| compound | system | theory | remark | energy relative to AbC AbbA stacking [meV per unit cell] | vertical distance between the nearest atomic planes of adjacent layers [Å] |
|---|---|---|---|---|---|
| a bilayer of GaSe-type GaInS2 (S-Ga-In-S from the bottom) on SnSe2 midway between AbC AbbA and AbC BccB stacking | sites lettered from the bottom, anions in capitals, strained to a common lattice | optB86b-vdW | not checked against measurements; sensitive to the choice of valence shells | 20.29 | 3.179 |